Within DFT-r2SCAN, the (001) surface of IrPd8 in I4/mmm (5.8 Å film) is found to have a surface energy of 1.8 J/m2.
Within DFT-r2SCAN, a (010) slab of Hf$_2$S$_3$ in C2/m, monoclinic (15.9 Å film) is found to have a work function of 4.0 eV.
A (001) slab of CaV$_2$O$_6$ in C2/c, monoclinic (5.6 Å film) was studied in DFT-HSE06, where its theoretical band gap equals 4.5 eV.
Within DFT-PBEsol, a (001) slab of AgNiO$_2$ in C2/c, monoclinic (9.9 Å film) is found to have a density of states within about 0.2 eV of the Fermi level of 0.347 states/eV per atom, a spin polarisation near the Fermi level of 29.65 % and a largest spin moment on one atom of 0.684 μB.
A (11$\bar{2}$0) slab of K$_2$Na$_2$HgAs$_2$ in R$\bar{3}$m, rhombohedral (8.0 Å film) was studied in r²SCAN+D3(BJ)-ATM, where its ionization energy equals 3.2 eV.
Within HISS+SOC, the (11-20) surface of InAlAsSb in P3m1 (8.6 Å film) is found to have a theoretical band gap of 1.8 eV.
A (110) slab of Ru$_2$ZnAl$_3$ in P4/mmm, tetragonal (8.8 Å film) was studied in DFT-HSE06, where its work function equals 4.6 eV.
A substitutional Sn impurity at the As site (SnAs) in BaTaRuAs$_2$ in I$\bar{4}$m2, tetragonal (1 in 10) was studied in PET-OMAD-S (machine-learned potential), where its substitution energy equals 1.4 eV.
A (110) slab of SnPtO$_4$ in I4$_1$md, tetragonal (11.6 Å film) was studied in SCAN+rVV10, where its ionization energy equals 7.1 eV.
Within MGGAC, Pb$_2$FeNbO$_6$ in Fm$\bar{3}$m, cubic is found to have a largest spin moment on one atom of 4.215 μB. Experiment gives PbFe0.5Nb0.5O3 (alloy, rhombohedral perovskite, R3) an ordered moment of 2.55 μB (polycrystal, for Fe, 4.2 K, neutron diffraction).
Within r²SCAN+SOC, a (001) slab of BaAsF in Cmcm, orthorhombic (6.5 Å film) is found to have an electron affinity of 3.1 eV.
Within r²SCAN+rVV10, a substitutional Fe impurity at the Cu site (FeCu) in chalcopyrite CuGaTe$_2$ (1 in 8) (remark: doubtful: it includes the strain energy of another functional's geometry) is found to have a substitution energy of 0.8 eV.
Within DFT-r2SCAN, Ti$_2$MnPd$_3$Cd$_2$ in Fmmm, orthorhombic (remark: doubtful) is found to have a volume of 17 Å³/atom.
Within DFT-r2SCAN, a two-dimensional crystal of SnPt$_3$S$_8$ in P2/m, monoclinic (1 layer) is found to have an ionization energy of 6.4 eV.
Within MS1, MgBeCd$_2$Te$_4$ in Cm, monoclinic (remark: doubtful: it includes the strain energy of another functional's geometry) is found to have an energy of formation of -0.5 eV/atom.
Within DFT (LDA), Ni$_9$Ge$_2$As in P4/mmm, tetragonal (remark: doubtful: the average over energy may be far from the value at the Fermi level itself, and can even change the other way) is found to have a density of states within about 0.4 eV of the Fermi level of 0.662 states/eV per atom.
Within DFT-r2SCAN, a (001) slab of BaCaPb in P4/nmm, tetragonal (8.4 Å film) is found to have a surface energy of 0.4 J/m2.
BaCuGa$_2$ in Cmcm, orthorhombic was studied in PET-MAD-S 1.6 (machine-learned potential), where its volume equals 23 Å³/atom.
A (101) slab of Sc$_2$HfRu$_3$ in P4/mmm, tetragonal (12.1 Å film) was studied in DFT-r2SCAN, where its mean distance to the nearest neighbour equals 2.683 Å, its distance between the film's outermost nuclei equals 10.81 Å and its shortest distance between two atoms equals 2.579 Å.
Within DFT (LDA), a neutral Hg antisite on the Zn site (HgZn) in CdHg$_2$ZnTe$_4$ in P$\bar{4}$m2, tetragonal (32-atom cell, from the pure elements) is found to have a defect formation energy of 0.5 eV.
Within WC, Cd3SSeTe in #44 (remark: doubtful: it includes the strain energy of another functional's geometry) is found to have an energy of formation of -0.5 eV/atom.
Within MACE-MPA-0 (machine-learned potential), NbRh5In4 in P4/mmm is found to have a volume of 17 Å³/atom.
Neutral interstitial O (O$_{i}$) in LiVO$_2$ in I4$_1$/amd, tetragonal (32-atom cell) was studied in r²SCAN+D3(BJ), where its density of states within about 0.4 eV of the Fermi level equals 0.249 states/eV per atom, its net spin moment of the cell equals 0.013 μB and its largest spin moment on one atom equals 1.501 μB.
Within HSEsol, Ti3Sn in Cmcm is found to have a density of states within about 0.2 eV of the Fermi level of 0.648 states/eV per atom.
A (001) slab of NbCo in Pnma, orthorhombic (10.0 Å film) was studied in DFT-PBEsol, where its surface energy equals 2.6 J/m2.
AgCu$_2$PSe$_4$ in I$\bar{4}$2m, tetragonal was studied in SevenNet-l3i5 (machine-learned potential), where its elastic constant C44 equals 17.67 GPa, its Poisson's ratio (Hill average) equals 0.381, its longitudinal speed of sound in a polycrystal equals 3.771 km/s, its transverse speed of sound in a polycrystal equals 1.656 km/s and its elastic Debye temperature equals 197.7 K.
Lu$_4$Hf$_3$O$_{12}$ in P$\bar{1}$, triclinic was studied in HSE12s, where its theoretical band gap equals 6.5 eV.
Within DFT-PBEsol, Sr$_2$Au$_2$Sn in C2/m, monoclinic is found to have a theoretical band gap of 0.0 eV.
Within DFT-r2SCAN, a (100) slab of La$_2$Ir$_2$Pt$_2$P$_3$ in I$\bar{4}$m2, tetragonal (6.1 Å film) is found to have a work function of 4.0 eV.
Within SevenNet-l3i5 (machine-learned potential), a neutral Y antisite on the Au site (YAu) (next to 6 Au and 8 Y) in Y$_4$Au$_5$In in P4/mmm, tetragonal (40-atom cell, from the pure elements) is found to have a defect formation energy of 2.3 eV.
Within WC, Cu3Au-type PtCu$_3$ is found to have a density of states within about 0.4 eV of the Fermi level of 0.516 states/eV per atom.
A two-dimensional crystal of BiSBr in P2$_1$/m, monoclinic (1 layer) was studied in TASK, where its hole mass (harmonic mean over directions) equals 1.161 m_e.